Calculated properties

YWN$_3$ [Ima2, #46]
functional: r²SCAN
V/N: 12 Å^3/atom

Hf$_2$PdBi$_2$ [I4/mmm, #139]
functional: r²SCAN
V/N: 25 Å^3/atom

Ni$_2$ZrSi [Fm-3m, #225]
functional: GGA-PBE
V/N: 14 Å^3/atom

GdFeO3-type barium zirconium sulfide
functional: r2SCAN+rVV10
V/N: 25 Å^3/atom

HfPd [Cmcm, #63]
functional: r²SCAN
V/N: 18 Å^3/atom

BaSrO2 [P4/mmm]
functional: r²SCAN
V/N: 19 Å^3/atom

Ag2BaGe4Th3 [R-3m]
functional: r²SCAN
V/N: 27 Å^3/atom

ZrCu$_5$Sb [P4/nmm, #129]
functional: r²SCAN
V/N: 15 Å^3/atom